With r2SCAN, we obtain for Ge6Si3C (R3m, rhombohedral) a volume per atom of 19.8 Å³ per atom.

With rev-vdW-DF2, we obtain for Hf2Ta2S5Se3 (P3m1) a formation energy of -1.27 eV per atom.

Calculations on Ba2RuCdO6 (Fm-3m, cubic) with HSE06 yield a theoretical band gap of 0.00 eV.

Calculations on Pt2Co5Ni3 (P3m1, trigonal) (at p = 10 GPa) with PBEsol yield a volume per atom of 11.2 Å³ per atom.

With r2SCAN, we obtain for Rh4PtSi2 (R-3m, rhombohedral) (lattice fixed to that of Rh4NiSi2) a ⟨dNN⟩ of 2.386 Å and a ⟨dNN⟩ (Pt site, 8-fold coordination) of 2.589 Å.

Calculations on TaTi2Se6 (C2/m, monoclinic) ((001) plane strained biaxially by -3.6%, remaining dimensions unchanged) with optB86b-vdW yield a DOS near EF (about ±0.2 eV) of 0.412 states/eV per atom.

With PET-OMat-S (machine-learned potential), we obtain for Mo2TiSi2C5 (P3m1, trigonal) a minimum optical phonon frequency ω_min at the Γ point (imaginary modes negative) of 51.63 cm^-1.

Calculations on ZnInGeN3 (Cc) with PBE0 yield a theoretical lowest direct bandgap of 2.903 eV.